First-principles data

Compound, Space group, System, Theory, Remark, Computed VBM–CBM gap [eV], expt.
Ge1 In1 Na1 O4, I-4, -, GW (G0W0 from HSE06), -, 5.39, -
AlBAs2, P-4m2, -, RS-DDH, -, 1.18, -
Hf3 P1 Ta1, Pm-3m, -, SOGGA, -, 0.00, -
Ti4IrZn, P4/mmm, -, DFT (PBEsol), -, 0.00, -
Ba2RuAlO6, Fm-3m, -, rSCAN, not the ground state, 0.59, -
CsZnI3, Cmc21, at 1.5 GPa, DFT (LDA), -, 2.73, -
Ag1 Al2 C2 Cl8 Cu1 O2, P1, "+1.5% uniaxial strain along [010], other dimensions held", HSE06+D3(BJ), -, 5.44, -
As2 Ca1 Rb2 Sr1, P-4m2, -, rev-vdW-DF2, -, 0.95, -
C7 Hf5 Ti2, R3m, -, hybrid DFT (HSE06), -, 1.31, -
BaAg2SiSe4, I-42m, +0.5% biaxial strain in the (001) plane, DFT (LDA), doubtful: the gap is so narrow that the bands may be crossed or inverted, 0.02, "unstrained BaAg2SiSe4 (tetragonal, I-42m): band gap = 1.83 eV"
mercury(II) sulfide, P6_3mc, on the lattice of HgSe, hybrid DFT (HSE06), -, 0.29, "unstrained HgS (hexagonal, P3121): band gap = 2.0 eV (300 K)"
Cl1 I1 Sr1, Pnma, -, evGW0@PBEsol, -, 5.50, -
solid hydrogen peroxide (HO), P4_12_12, at 6 GPa, r2SCAN+D3(BJ), -, 5.51, -
ordered CaS0.5Se0.5, R-3m, "+1.5% biaxial strain in the (0001) plane, other dimensions held", DFT (r2SCAN), -, 2.66, -
As4 Be1 Cd1 Sn2, I-4, -, DFT (PBEsol), doubtful: the gap is so narrow that the bands may be crossed or inverted, 0.08, -
Ba2 La1 O6 Ta1, R-3, +1.2% biaxial strain in the (10-10) plane, TASK, -, 4.85, -